Calculated properties

Compound, Space group, Case, Theory, γ_surf [J/m2]
(0 0 1) Ir8As23Se surface, Pm, -, r²SCAN, 1.09
(1 1 -1) PdSn7W8O32 surface, C2, -, r²SCAN, 0.39
(1 1 2) NdAlGe surface, I41md, -, r²SCAN, 0.98
U2Ru2Sn, P4/mbm, (211) surface, r²SCAN, 1.22
(0 3 1) ZrWMo surface, Imma, -, r²SCAN, 3.10
CuAu-ordered Ga2SbAs, P-4m2, (113) surface, r2SCAN+rVV10, 0.78
Hf2Cu2In, P42/mnm, (210) surface, r²SCAN, 1.89
(0 0 1) zinc thiogallate surface, P-42m, -, r²SCAN, 0.61
(1 0 1) HgTeSe2 surface, P21/c, -, r2SCAN+rVV10, 0.36
(1 0 0) Mg2IrAl surface, F-43m, -, r²SCAN, 1.04
α-B, R-3m, (10-11) surface, r²SCAN, 2.49
(1 1 0) ordered Mg0.5Cd0.25Zn0.25S surface, I-42m, -, r²SCAN, 0.59
(11-22) BaSnGe3O9 surface, P-6c2, -, r²SCAN, 1.09
YIrSi3, I4mm, (110) surface, r²SCAN, 1.47
(2 1 1) Na3Ir4Ge4 surface, I-43m, -, GGA-PBEsol, 1.22
(0 3 1) Tm2AlSi2 surface, Immm, -, r²SCAN, 1.41
CaInBr3, Cmcm, (010) surface, r2SCAN+rVV10, 0.20
(0001) Sc8Ti9WB36 surface, R-3m, -, r²SCAN, 3.60
(3 1 0) Hf3Si surface, P42/n, -, r²SCAN, 2.17
(3 1 -2) Sr2InRuO6 surface, C2/m, -, r²SCAN, 1.50
LuNiGa, Pnma, "(100) surface, no spin", r²SCAN, 1.63
(20-21) ordered Zr0.25Ti0.75 surface, P63/mmc, -, GGA-PBEsol, 1.97
(01-12) Sc2AgZn16 surface, R3m, -, r²SCAN, 1.21
(1 1 0) molybdenum tetraboride surface, Immm, -, r2SCAN+rVV10, 2.39
(1 1 0) Zr3Zn3C surface, Fd-3m, -, r²SCAN, 2.00
(0 1 0) Lu12Y11AgO24(O2)12 surface, Cm, -, r²SCAN, 1.47
(2 2 1) Ti6InBi surface, Pm-3, -, r²SCAN, 1.67
(12-38) Zr3Ru4In surface, R-3m, -, r²SCAN, 2.42
(1 1 1) ScIn2Sn surface, P4/mmm, -, r²SCAN, 0.44
(3 0 1) Ga2Ti2O7 surface, P2/m, -, r²SCAN, 0.94
(20-21) ordered Hf0.25Ti0.75 surface, P63/mmc, -, GGA-PBEsol, 2.05
(01-12) NiCuBi2 surface, P-3m1, no spin, r²SCAN, 0.71